Within r²SCAN+rVV10, Ag3Bi3SnSe8 (space group R-3m, no. 166) is found to have a nearest neighbours (Sn–Se) of 2.74 Å, a nearest neighbours (Ag–Se) of 2.82 Å and a nearest neighbours (Bi–Se) of 2.93 Å.

Sc3Co2Ge4 (space group C2/m, no. 12) was studied in DFT (r2SCAN), where its nearest neighbours (Co–Ge) equals 2.30 Å, its nearest neighbours (Sc–Co) equals 2.71 Å and its nearest neighbours (Sc–Ge) equals 2.81 Å.

NaLaHgF6 (space group P3) was studied in DFT (r2SCAN), where its nearest neighbours (Na–F) equals 2.29 Å, its nearest neighbours (Hg–F) equals 2.37 Å and its nearest neighbours (La–F) equals 2.41 Å.

Within DFT (r2SCAN), ordered ZrVGe0.5Si0.5 (space group P4mm, no. 99) is found to have a nearest neighbours (V–Si) of 2.56 Å, a nearest neighbours (V–Ge) of 2.60 Å, a nearest neighbours (Zr–Si) of 2.74 Å and a nearest neighbours (Zr–Ge) of 2.75 Å.

Sr2Np2N5 (space group Ima2, no. 46) was studied in DFT (r2SCAN), where its nearest neighbours (Np–N) equals 2.02 Å and its nearest neighbours (Sr–N) equals 2.56 Å.

TiMo2CoP4 (space group P-3m1, no. 164) was studied in DFT (r2SCAN), where its nearest neighbours (Co–P) equals 2.25 Å, its nearest neighbours (Mo–P) equals 2.45 Å and its nearest neighbours (Ti–P) equals 2.50 Å.

Within DFT (r2SCAN), strontium digermanide (SrGe2) (space group R-3m, no. 166) is found to have a nearest neighbours (Ge–Ge) of 2.58 Å and a nearest neighbours (Sr–Ge) of 3.25 Å.

Within r²SCAN+rVV10, Bi5S8 (space group F-43m) is found to have a nearest neighbours (Bi–S) of 2.59 Å.

Within r²SCAN+rVV10, C9H12Cl2N4 (space group P-1) is found to have a nearest neighbours (H–N) of 1.02 Å, a nearest neighbours (C–H) of 1.08 Å, a nearest neighbours (C–N) of 1.32 Å, a nearest neighbours (C–C) of 1.39 Å, a nearest neighbours (C–Cl) of 1.74 Å and a nearest neighbours (H–Cl) of 2.15 Å.

TlReOBr4 (space group C2/m, no. 12) was studied in r²SCAN+rVV10, where its nearest neighbours (Re–O) equals 1.88 Å, its nearest neighbours (Re–Br) equals 2.50 Å and its nearest neighbours (Tl–Br) equals 3.29 Å.

Ni2CrSe4 (space group Imma) was studied in DFT (r2SCAN), where its nearest neighbours (Ni–Se) equals 2.30 Å and its nearest neighbours (Cr–Se) equals 2.49 Å.

Y2Pd2Pb (space group P4/mbm, no. 127) was studied in DFT (r2SCAN), where its nearest neighbours (Pd–Pd) equals 2.76 Å, its nearest neighbours (Y–Pd) equals 2.88 Å and its nearest neighbours (Pd–Pb) equals 3.09 Å.